Calculated properties

Calculations on Ba2ScVO6 in Fm-3m with r²SCAN yield an electronic dielectric constant of 5.86, a wavenumber of the lowest optical phonon at the Γ point of 27 cm^-1, a highest phonon frequency at Γ with the non-analytical term correction of 755 cm^-1 and an average frequency of the IR-active modes of 27 cm^-1.
Calculations on Zn(HCO2)(OH) in Cc with r²SCAN yield a static dielectric constant ε0 of 7.
Calculations on Zr6PtBi2 in P-62m with r²SCAN yield a ΔEf of -0.6 eV atom⁻¹.
Calculations on Fr2NaInI6 in Fm-3m with r²SCAN yield an electronic contribution to the dielectric constant from r2SCAN of 3.87.